First-principles data

| compound | symmetry | system | theory | remark | result |
|---|---|---|---|---|---|
| Co₇Fe₈Ni | P4/mmm | at 3 GPa | LDA (VWN) | - | DOS within ~0.4 eV of EF 0.937 states/eV per atom; spin polarization around the Fermi energy -58.25 %; maximum atom-resolved spin moment 2.731 Bohr magnetons |
| GeSiW | Amm2 | uniaxially strained by +1% along [010] | AM05 | doubtful | DOS within ~0.4 eV of EF 0.177 states/eV per atom |
| CGe₂Si | Pmm2 | at 2.5 GPa | PW91 | - | DOS within ~0.4 eV of EF 0.136 states/eV per atom |
| Ag5CuSn2 | P21/m | - | GGA-PBEsol | - | DOS within ~0.4 eV of EF 0.253 states/eV per atom |